First-principles data

Within HSE06 hybrid DFT, the lanthanum lutetium arsenide La₅LuAs₆ in C2/m (remark: doubtful: it includes the strain energy of another functional's geometry) is found to have a formation energy of -1.8 eV/atom.
Within HSE06 hybrid DFT, the magnesium cadmium selenide MgCd₄Se₅ in I4̄ is found to have a calculated bandgap energy of 2.0 eV.